{"compound": "monoclinic C5H7Cl3O", "space_group": "P2_1/c", "method": "r2SCAN+rVV10", "Bader volume averaged over C sites [Å^3]": 8.5, "Bader volume averaged over H sites [Å^3]": 6.3, "Bader volume averaged over O sites [Å^3]": 17.3, "Bader volume averaged over Cl sites [Å^3]": 28.5}